DFT results

compound; symmetry; system; method; result
SnSi3C2Ge2; Cm, no. 8; -1% isotropic strain within the (010) plane; PET-OMAD-S (machine-learned potential); "energy relative to the unstrained cell 0.892 meV/atom; mean in-plane stress, positive in tension -1.632 GPa"
Ru5Cu3; Im-3m, no. 229; at 6 gigapascals; DFT (PBEsol); calculated band gap 0.00 eV
K2Li3GaO4; P21/c, no. 14; +1.6% isotropic strain within the (001) plane; PET-OMat-S+D3(BJ) (machine-learned potential); volume 12.5 Å³ per atom
Nb4CN3; P-3m1; -0.8% biaxial strain in the (11-20) plane; DFT (LDA); calculated band gap 0.00 eV